Computed values

| compound | space group | case | method | remark | conduction-band effective mass [m₀] |
|---|---|---|---|---|---|
| C₂H₈ClN₅O | P-1 | -4.5% uniaxial strain along [001] | r²SCAN+D3(BJ) | doubtful | 4.04 |
| Ta2NbSbO10 | Pm | +4.5% biaxial strain in the (010) plane, other dimensions held | PBEsol | doubtful | 1.36 |
| YAB (YAl3B4O12) | R32 | at 16 GPa | r2SCAN | - | 2.12 |
| Ca₂CdO₃ | C2/c | - | PBEsol | - | 0.31 |
| ordered Zr₀.₇₅Ti₀.₂₅O₂ | P-43m | +2.4% biaxial strain in the (001) plane, other dimensions held | r2SCAN | doubtful: two programs disagree under PBEsol | 2.23 |
| CoYZn₄ | F-43m | - | r2SCAN | doubtful: the gap is so narrow that the bands may be inverted | 0.77 |
| HgMgSe₅Zn₃ | Imm2 | - | r2SCAN | - | 0.12 |
| Be₂Mg₃Se₂Te₃ | R3m | - | SCAN | - | 0.25 |
| SeTeTlY | P-6m2 | - | r2SCAN | doubtful | 0.42 |
| Cs₂LuScSe₄ | R-3m | - | PBEsol | - | 0.53 |
| ruthenium tetraoxide (RuO₄) | C2/c | +2% biaxial strain in the (001) plane, other dimensions held | BEEF-vdW | - | 3.03 |
| Cl₆InTl | C2 | - | mBEEF | - | 1.08 |
| CSe2 | Pnma | - | r²SCAN+D3(BJ) | - | 1.27 |
| Al₂CS | P-4m2 | - | HISS | - | 0.27 |
| carbon dioxide phase I | - | at 2 GPa | LDA | - | 1.83 |
| 2H-tungsten(IV) sulfide | P6₃/mmc | +3.6% shear strain between [11-20] and [1-100] | r²SCAN+rVV10 | doubtful | 0.54 |
| C₆N₆Na₂Pt | P-31m | +0.5% biaxial strain in the (0001) plane | mTASK | doubtful | 4.89 |
| GeMg₃S₂Se₂ | Cmmm | - | r2SCAN | - | 0.28 |
| hexagonal Ge2Bi2Te5 | P-3m1 | -2.4% biaxial strain in the (0001) plane, other dimensions held | r²SCAN+rVV10 | - | 0.14 |
| BaCuLuS₂Se | Cmcm | - | vdW-DF2 | - | 0.64 |
| Cl₆Cu₂Ti | R3 | - | r²SCAN+D3(BJ) | doubtful | 3.76 |
| K₂Mo₂O₈Pb | R-3m | - | AM05 | doubtful | 1.45 |
| CF₃I₃Si | C2/m | at 4.5 GPa | r²SCAN+D3(BJ)+SOC | doubtful | 0.84 |
| SrHfS3 | R-3 | - | TASK | - | 1.12 |
| Cs3NbO4 | Imm2 | +0.75% biaxial strain in the (001) plane | r2SCAN | - | 0.55 |
| Li8Se3SO16 | P2 | - | PBEsol | - | 0.79 |
| Ag₃C₆CsK₂ | C2/m | - | mBJ | - | 0.59 |
| Br₂I₂Sn | C2/c | at 0.5 GPa | r²SCAN+D3(BJ) | doubtful | 0.82 |
| y-YPS | - | +4.5% shear strain between [001] and [010] | r2SCAN | - | 0.49 |
| ordered SnS₁.₅Se₀.₅ | - | 2D sheet | GLLB-SC | - | 0.37 |
| ScSe₃Si | P-31m | - | SCAN+rVV10 | doubtful | 0.92 |
| C2A (Ca₂Al₂O₅) | Ima2 | - | HSE06 | - | 0.46 |